Q: What does r2SCAN ΔSCF on r2SCAN+rVV10 geometries give for an N atom (bonded to N, and to O and Hf of the surface) of intact adsorbed N2O on bare monoclinic HfO2(001) (coverage 0.95 per nm²) (remark: its lab check passed, but had no case like this; the surface is metastable, as it has a lower form; less sure, as electrons probably drifted into a level that the hole pulls down)?
A: The E_B(N 1s) (adsorbate-free surface E_vac = 0, calibrated to one experimental line) is 407.01 eV.

Q: What does DFT-r2SCAN give for vacancy-mediated In diffusion in Ti2AlC (P6_3/mmc) (substituting for Al, as a complex with a vacant Al site) (remark: not checked against measurements; activation energies built on it missed their lab check)?
A: The barrier to migration parallel to the (001) plane is 0.87 eV and the highest saddle-point energy for solute jumps, relative to the most stable solute–vacancy pair is 0.72 eV.

Q: What does rev-vdW-DF2 give for the band of the C-O stretch of CO bonded to Al (mixed with the C-O stretch of CO bonded to Mo; one mode per cell) at the reacting site after the step Mo(CO)6 → Mo(CO)5* + CO* on clean Al(111) surface (in-plane cell area of 1.1 nm²) (remark: such values missed their lab check in r2SCAN+rVV10; the product may have lower forms)?
A: The harmonic frequency is 1983 cm-1.

Q: What does optB88-vdW//rev-vdW-DF2 give for SiHI* → SiH* + I* on the Si-terminated Mo5Si3(110) surface (remark: the same calculation in rev-vdW-DF2 missed its lab check)?
A: The activation energy from the adsorbed reactant is 0.29 eV.

Q: What does harmonic transition-state theory on rev-vdW-DF2 give for the reaction Ru(hfac)2(CO)2* + O* → Ru(hfac)2(CO)* + CO2* on Ru(0001) (hfac: hexafluoroacetylacetonate) (remark: this method missed its lab check on barriers; a lower path, on which other bonds change too, may exist)?
A: The 200 °C forward rate constant per site at unit coverages, log10(k/s⁻¹) is -7.7, the 300 °C forward rate constant per site at unit coverages, log10(k/s⁻¹) is -4.0, the 400 °C forward rate constant per site at unit coverages, log10(k/s⁻¹) is -1.4 and the log10 of the site-normalized backward rate constant in s⁻¹ at unit coverages, 300 °C is -6.2.

Q: What does DFT-r2SCAN give for Ge on Zn's site in zinc-blende ZnS (F-43m) (net spin 1 μB at charge +1 and 0 μB at charge 0) (remark: from an extrapolated curve; such barriers missed their lab check, and real ones can be far lower)?
A: The classical barrier for electron capture at charge state +1 (configuration-coordinate diagram) is 0.36 eV.

Q: What does DFT-r2SCAN give for an O atom (bonded to 2 In and 1 Ga; 1.77 Å from the defect) at interstitial H (charge -1; as a hydroxyl; nearest metals Ga at 2.3 Å, Ga at 2.4 Å, In at 2.6 Å, In at 2.8 Å and Ga at 3.0 Å) in a-InGaO (In:Ga = 2:1) (remark: such values missed their lab check; a learned potential made the glass; it may ionize in a larger cell; metals trap two of the electrons, and in HSE06 such forms are almost never as stable as charge +1; includes a lasting rearrangement of the glass; the sign means little, as η is near 1)?
A: The NQCC C_Q for ¹⁷O is 4.92 MHz and the η (EFG) is 0.99.

Task: estimate the DFT-HSE06 result for Mn on Ga's site next to interstitial H in wurtzite GaN (P63mc) (net spin 4 μB at charge +1 and 5 μB at charge 0) (remark: such values missed their lab check).
Answer: full width at half maximum of the emission band at 0 K for electron capture at charge +1 0.47 eV

Q: What does ωB97M-V/SMD//B3LYP-D4 with 12 explicit outer waters give for [Hg(NH2OH)2(H2O)2]²⁺ dissolved in water (square planar, singlet, ligand bound by 2 amine N, protonated at O on N ×2; ligand, in any protonation state: hydroxylamine)?
A: The net IAO charge on the outer-sphere waters is 0.46 e.

Task: estimate the r2SCAN on r2SCAN+rVV10 geometries result for one N2 molecule in amorphous SiOₓ with x = 1.5 (modelled as Si44O66) (at one cell's lowest site, centred 3.05 Å from the nearest atom of the undisturbed glass, closest contact N to O 2.95 Å) (remark: not checked against measurements; the glass is a bond-switching model).
Answer: gas insertion energy E_ins (w.r.t. the free gas, negative for binding) -0.06 eV

Task: estimate the DFT-HSE06 result for the vacancy-La pair (VO–LaZr) in ordered Hf0.5Zr0.5O2 (Pc) (at an O site coordinated by 1 Hf and 2 Zr (mean distance 2.11 Å), magnetic moment 0 μB in charge state +1 and 1 μB in charge state 0) (remark: such barriers missed their lab check, and real ones can be far lower).
Answer: non-radiative electron-capture barrier by Marcus theory, starting from charge state +1 0.07 eV

Q: What does HSE06//r2SCAN+rVV10 give for the removal of one surface atom as H2O(g) on (001) surface of monoclinic WO3, bare at first, then loaded with 2.8 HBr per nm² (surface area of 1.08 nm² per cell) (remark: not checked against measurements; an upper bound)?
A: The removal energy of the most easily removed site found, with surface species providing any ligands is 0.91 eV.